Calculations on W3S2Se4 [P3m1, #156] (+1.5% uniaxial strain along [11-20]) with HSE06+D3 yield an electron effective mass m* of 0.36 m0.
With DFT-r2SCAN, we obtain for CuAl2AsSe2 [I-4m2] (on the lattice of CuAl2PSe2) an electron effective mass m* of 0.26 m0.
With DFT (LDA), we obtain for LiTiRhGe [F-43m] an electron effective mass m* of 0.75 m0.
Calculations on La3CuSiSe7 [P6_3, #173] with N12 yield an electron effective mass m* of 1.21 m0.
Calculations on AlInTe3 [R3m, #160] with r2SCAN+D3(BJ) yield an electron effective mass m* of 0.29 m0.
With DFT-PBEsol, we obtain for Pb2Mg6Se4Te3S [Fmm2, #42] (-3% biaxial strain in the (001) plane, other dimensions held) an electron effective mass m* of 0.35 m0.
Calculations on CSe2 [Cmce, #64] (at 4 GPa) with r2SCAN+rVV10 yield an electron effective mass m* of 0.63 m0.
Calculations on CaMgPH [R-3m] (+2% biaxial strain in the (0001) plane) with DFT-HSE06 yield an electron effective mass m* of 0.47 m0.
With mBJ, we obtain for InGaAl2BP5 [Cm] an electron effective mass m* of 0.42 m0.
Calculations on cubic RbTaO3 (on the lattice of KTaO3) with rev-vdW-DF2 yield an electron effective mass m* of 0.39 m0.
With TPSS, we obtain for CuH [P6_3mc, #186] (-2.4% biaxial strain in the (0001) plane) an electron effective mass m* of 0.50 m0.
Calculations on CsLaZnF6 [P312, #149] with DFT-r2SCAN yield an electron effective mass m* of 0.62 m0.
With DFT-r2SCAN, we obtain for moganite (SiO2) [C2/c, #15] (-0.8% biaxial strain in the (010) plane) an electron effective mass m* of 0.49 m0. In the lab, SiO2 (amorphous) shows an electron mass of 0.5 m_e (film, tunnelling effective mass, thermally grown thin oxide, Fowler-Nordheim tunnelling).
Calculations on InGa4P2As3 [Imm2, #44] (-4.5% biaxial strain in the (001) plane) with DFT-PBEsol yield an electron effective mass m* of 0.06 m0.
Calculations on SnS2 [Fd-3m, #227] (+1.2% shear strain between [001] and [110]) with DFT-r2SCAN yield an electron effective mass m* of 0.42 m0.
Calculations on Y4HfZr3O14 [R-3m, #166] with DFT-r2SCAN yield an electron effective mass m* of 0.75 m0.
Calculations on C9H8ClNO3 [P-1, #2] (at 6 GPa) with r2SCAN+D3(BJ) (remark: doubtful: the cell isn't fully relaxed) yield an electron effective mass m* of 2.09 m0.
Calculations on ScAgHfSe4 [Imma, #74] with vdW-DF-cx yield an electron effective mass m* of 0.24 m0.
Calculations on In4Si3GeO14 [R-3m, #166] with DFT-PBEsol yield an electron effective mass m* of 0.25 m0.
With DFT-PBEsol, we obtain for orthorhombic MgSiN2 [Pna21] (+0.8% uniaxial strain along [001]) an electron effective mass m* of 0.35 m0.
Calculations on Ba6MoWO12 [R-3, #148] (+2% biaxial strain in the (10-10) plane) with TASK yield an electron effective mass m* of 2.24 m0.
With DFT-HSE06, we obtain for Mn2GeSe4 [I-42m] (-2.4% uniaxial strain along [001], other dimensions held) an electron effective mass m* of 0.58 m0.
With DFT-r2SCAN, we obtain for Ba2PbAsBi [Cmc2_1, #36] (remark: doubtful: the gap is so narrow that the bands may be inverted) an electron effective mass m* of 1.00 m0.
Calculations on LiNbO3-type MgTiO3 [R3c] (+2% biaxial strain in the (0001) plane, other dimensions held) with DFT-r2SCAN (remark: doubtful) yield an electron effective mass m* of 2.06 m0.
Calculations on Li2HgSiS2Se2 [Aem2] with DFT-r2SCAN yield an electron effective mass m* of 0.33 m0.
Calculations on Cs4CdZnSn2 [C2/m, #12] with DFT-PBEsol yield an electron effective mass m* of 0.49 m0.
With DFT-PBEsol, we obtain for Ba2SbTaO6 [C2/m, #12] an electron effective mass m* of 0.45 m0.
With DFT-r2SCAN, we obtain for Ca3MgMo4O16 [C2, #5] (remark: doubtful) an electron effective mass m* of 5.03 m0.
With DFT-r2SCAN, we obtain for CsCN [Pmmn, #59] an electron effective mass m* of 0.96 m0.
With r2SCAN+D3(BJ), we obtain for Kr [Fm-3m, #225] (at 8 GPa) an electron effective mass m* of 0.34 m0. As measured, Kr (solid, Fm-3m) at ambient pressure has an electron mass of 0.5 m_e (from Wannier series of methyl iodide impurity, impurity absorption spectra).
Calculations on Zn4S2SeTe [Ama2, #40] with AK13 yield an electron effective mass m* of 0.27 m0.
With DFT (LDA), we obtain for CuNCO [P2_1/m, #11] (remark: doubtful) an electron effective mass m* of 1.76 m0.